Calculated properties

Si2GeO6 (C2) was studied in GGA-PBEsol, where its ΔH_mix relative to SiO2 (P3221) and GeO2 (P3221) equals 11.19 meV/atom.